Simulation summary

Q: What does PET-OMat-S (machine-learned potential) give for the In_Ga defect in Ga1 Pt3 Sc4 [R-3m] (1 in 4)?
A: The substitution energy is 0.51 eV.